Pt2Ir3Al5 [#123], constrained to the Pt2Ni3Al5 lattice | PBEsol | N(E) within ~0.2 eV of EF 0.395 states/eV per atom
In2NBi [P4/nmm] | PBEsol | N(E) within ~0.2 eV of EF 0.424 states/eV per atom
PdAg2Sn4 [C2/m] | HSE06 | N(E) within ~0.2 eV of EF 0.303 states/eV per atom | polycrystalline shear modulus in the Voigt-Reuss-Hill approximation 24.06 GPa | Young's modulus (Voigt–Reuss–Hill average) 65.03 GPa | isotropic Poisson ratio (VRH) 0.351 | longitudinal sound velocity vl (polycrystalline) 3.526 km/s | polycrystalline shear wave velocity 1.688 km/s
ScTi2N3 [P-3m1], on the lattice of ScHf2N3 | LDA | N(E) within ~0.2 eV of EF 0.383 states/eV per atom